Computed values

α-AlF3(01-12) at its sixfold-coordinated site, ligand transfer F* + HCl → Cl* + HF, which hands Cl to a top Al atom (originally bonded to 6 F), A = 1.92 nm² per surface cell
functional: RPBE//r2SCAN+rVV10
remark: r2SCAN+rVV10 missed its lab check on barriers; a higher saddle may lie on the way; a lower path may exist; a more strongly bound state lies off this path; the barrier may be largely the molecule's release from another site; the saddle may be that of another motion
overall barrier (largest rise from any state to a later one, desorption included): 0.98 eV

Ru2Al3 [I4/mmm], Be migration by the vacancy mechanism, on Al's site, paired with a vacancy of Al, rich limits set by the pure elements or spontaneous vacancies, ignoring other compounds
functional: optB86b-vdW on r2SCAN geometries
remark: the same calculation in r2SCAN missed its lab check; diffusion in real samples may be far faster
activation energy of diffusion with equilibrium vacancies (Ru-rich): 2.76 eV
activation energy of diffusion with equilibrium vacancies (Al-rich): 3.87 eV

hafnon (HfSiO4), P–La defect pair (PSi–LaHf), charge state 0, C_2v symmetry
functional: DFT (r2SCAN)
mean distance from P to 4 O neighbours (for the defect's P): 1.533 Å
net spin moment: 0 μB

pristine (001) facet of m-HfO2, F atom (bonded to Si, and to Hf of the surface; F-Si 1.69 Å, F-surface Hf 2.34 Å; one of 2 alike) of intact adsorbed SiF4, adsorption density 0.95 nm⁻²
functional: HSE06 ΔSCF on r2SCAN+rVV10 geometries
remark: its lab check passed, but had no case like this; the surface is metastable, as it has a lower form; at best metastable, as a reacted form is lower; a bond of the surface opens
core-level F 1s binding energy (from the vacuum level of the adsorbate-free surface, calibrated to one measured line): 692.00 eV

(CH3)2NNH2 adsorbed on Ru(0001) precovered with 1.3 cod per nm², 1.59 nm² cell, cod: 1,5-cyclooctadiene
functional: rev-vdW-DF2
remark: this method missed its lab check on clean surfaces; the clean surface's cell may differ in width
change in adsorption energy from the clean surface (positive if weaker): 0.39 eV

the aqueous oxidation of the Si-H bond of SiF3-H by H2O2 with HF, 3 further explicit waters, etchant at 1 mol/L, its parts already together, multistep oxidation
functional: ωB97M-V/SMD//B3LYP-D4
remark: this method missed its lab check
gas-phase electronic part of the Gibbs energy barrier at 25 °C: 49.5 kJ/mol
continuum solvation part of the Gibbs energy barrier at 25 °C: -14.0 kJ/mol
zero-point part of the Gibbs energy barrier at 25 °C: -2.3 kJ/mol
thermal enthalpy part of the Gibbs energy barrier at 25 °C: 1.2 kJ/mol
entropic (-TΔS) part of the Gibbs energy barrier at 25 °C: 45.9 kJ/mol

La-doped polar orthorhombic ZrO2 (Pca2₁) with La on 6.25% of cation sites and charge-compensating vacancies on 1.56% of O sites, (111) film, 0% biaxial strain, Zr30La2O63 SQS cell, homogeneous polarization switching via Pbcm with O crossing the cation planes
functional: r2SCAN+rVV10
remark: this method missed its lab check; real films switch at far lower fields
intrinsic coercive field from the path's steepest slope (forward): 14.8 MV/cm
intrinsic coercive field from the path's steepest slope (backward): 13.8 MV/cm

zincblende Ge0.5Si0.5, Cd-on-Si substitution (CdSi), ordered host, defect in charge state -2, excluding free-carrier scattering
functional: r2SCAN + T-matrix and Boltzmann transport
remark: this method missed its lab check on dopants that give free carriers; the real, disordered material conducts heat much less well
threshold defect concentration (lowering the lattice thermal conductivity at 300 K by 10%): 8.7e+17 cm⁻³
threshold defect concentration (lowering the lattice thermal conductivity at 300 K by 50%): 2.7e+19 cm⁻³

amorphous Ga-Zn-O with Ga:Zn = 1:1, O atom (bonded to 1 Ga and 2 Zn; 1.64 Å from the defect) at interstitial H (charge -1; as a hydroxyl; nearest metals Zn at 2.3 Å, Zn at 2.5 Å, Zn at 2.6 Å, Zn at 2.6 Å and Ga at 2.8 Å)
functional: LAK on r2SCAN geometries
remark: such values missed their lab check; a learned potential made the glass; metals trap two of the electrons
quadrupole coupling C_Q of ¹⁷O: 3.32 MHz

one indium atom incorporated substitutionally on the tantalum sublattice 0.6 Å beneath the epsilon-TaN(10-11) surface terminated by nitrogen, In does not stay on-site when relaxed
functional: r2SCAN+rVV10 on rescaled rev-vdW-DF2 geometries
remark: the same calculation in rev-vdW-DF2 missed its lab check on pure metals
substitution energy (In taken from gaseous InH3 minus 3/2 H2, Ta returned to solid Ta): -0.73 eV

Si-I, Li–Pt defect pair (Li_{i}–Pt_{Si}), charge +1, C3v symmetry, atom: the defect's Li, with 9 Si and 1 Pt as neighbours
functional: PBEsol at r2SCAN's lattice
remark: the ground state's spin is unsure
single-atom (Einstein) wavenumber (stiffest axis, with all other atoms held, 64-site cell, one k-point): 422 cm-1

wurtzite GaN [No. 186], vacancy–Sc defect pair (VGa–ScGa), charge 0, spin 3/2, about Cs symmetry, nucleus: Ga with 4 N at 1.93 to 1.95 Å, 3.89 Å from the atom with the most spin
functional: r2SCAN on HSE06 geometries
remark: the isotropic part lacks core polarization; in a test radical the isotropic part was over 25% off the all-electron value
isotropic ⁶⁹Ga hyperfine coupling a: -32.7 MHz
axial ⁶⁹Ga hyperfine coupling b (A∥ = a + 2b): 1.08 MHz

clean β-Si3N4 (0001) surface after reconstruction, one impact of a neutral 50 eV Ar atom, 0° incidence, targeted 0.1 Å from the highest atom, which is N, passing 0.10 Å from N level with the top and 1.47 Å from Si 0.6 Å under the top, 0 K slab, z positive into the surface from the host's highest atom
functional: r2SCAN molecular dynamics
remark: one trajectory, not a mean
kinetic energy of the projectile (at 0.8 fs): 50.00 eV
kinetic energy of the projectile (at 5 fs): 49.77 eV
kinetic energy of the projectile (at 9.2 fs): 47.84 eV
kinetic energy of the projectile (at 13.5 fs): 39.29 eV
kinetic energy of the projectile (at 19.1 fs): 20.83 eV
kinetic energy of the projectile (at 27.4 fs): 8.00 eV

aqueous oxidation of the Si-Si bond of SiH(SiH3)F-SiH3 (a silicon cluster model) by peracetic acid with HF, microsolvated by 3 additional waters, 1 M etchant with its components preassociated, oxidation via a stepwise route
functional: ωB97M-V/C-PCM//B3LYP-D4
remark: this method missed its lab check; the change with temperature is unreliable
log10 of the Eyring rate per bond in s⁻¹ (80 °C, 1 mol/L of preassociated etchant): -2.3

Mo(110)-(2×1) with 0.5 ML of O in threefold hollow sites, C atom (in C3H8N; bonded to 3 H and N) of reacted Zr(NEtMe)4 (split into C9H24N3Zr (on Mo and O) and C3H8N (on Mo)), adsorption density 0.55 nm⁻²
functional: PBEsol ΔSCF on r2SCAN+rVV10 geometries
remark: not checked against measurements; other products may be lower
core-level C 1s binding-energy shift (relative to C bonded to 3 H and N in gaseous Zr(NEtMe)4, a mean over 4 such atoms, after adding the adsorbate-free surface's work function): -0.65 eV

gaseous ReOF3, name: trifluorooxorhenium
functional: binary-encounter-Bethe (BEB) theory on G0W0 levels//ωB97X-D3(BJ)
remark: not checked against measurements
peak total electron-impact ionization cross section: 9.43 Å²
electron energy at the peak of the ionization cross section: 107 eV